{"formula": "Pd2YLaO5", "sg": "Pm, no. 6", "xc": "r2SCAN", "mean La–neighbor distance (8 nearest neighbors) [Å]": 2.529, "mean Y–neighbor distance (8 nearest neighbors) [Å]": 2.465}